Formula  Space group  Method  Result
CaMg15Sn16O48  R3  r²SCANh  calculated band gap with SOC 4.47 eV; theoretical density 5.64 g/cm^3; ΔE vs. competing phases 18 meV/atom
Ag16BiCu8P7S32  I-4  r²SCANh  calculated band gap with SOC 1.11 eV; theoretical density 4.69 g/cm^3; ΔE vs. competing phases 27 meV/atom
Ga11AlSi36C36N12  Cm  DFT-HSE06  calculated band gap with SOC 3.59 eV
Zn16Ta7SbN24  Pm  r²SCANh  calculated band gap with SOC 3.11 eV; theoretical density 7.61 g/cm^3; ΔE vs. competing phases 11 meV/atom
Cs4Sc4AsP7S28  P1  HSEsol  calculated band gap with SOC 2.97 eV; theoretical density 2.71 g/cm^3; ΔE vs. competing phases 5 meV/atom
Y7ScTa24N48  Cm  r²SCANh  calculated band gap with SOC 1.35 eV; theoretical density 10.49 g/cm^3; ΔE vs. competing phases 65 meV/atom
Ba16Hf3ZrTi12O48  I4mm  DFT-HSE06  calculated band gap with SOC 3.61 eV; theoretical density 6.55 g/cm^3; ΔE vs. competing phases 8 meV/atom
Mg4Ga8TiSn3N16  I-4m2  r²SCANh  calculated band gap with SOC 2.72 eV; theoretical density 5.41 g/cm^3; ΔE vs. competing phases 66 meV/atom
Al32Ge16Te15S  P-4  HSEsol  calculated band gap with SOC 1.36 eV; theoretical density 3.98 g/cm^3; ΔE vs. competing phases 8 meV/atom
Cs8Mg4(TeO4)(SeO4)7·24H2O  P1  DFT-HSE06  calculated band gap with SOC 5.49 eV
Al27AsP26  F-43m  B3LYP  calculated band gap with SOC 2.94 eV; theoretical density 2.35 g/cm^3; ΔE vs. competing phases 2 meV/atom
La24LuIn7O48  Cm  r²SCANh  calculated band gap with SOC 4.15 eV; theoretical density 6.43 g/cm^3; ΔE vs. competing phases 36 meV/atom